Computed values

Crystal	Space group	Functional	Remark	Result
rhombohedral BaB2S4	R-3c, rhombohedral	r2SCAN+rVV10	without LO-TO splitting	top zone-centre optical mode 939 cm-1
monoclinic LaMoO5	P21/c, monoclinic	r2SCAN	-	calculated smallest direct band-gap energy E_g,dir 2.70 eV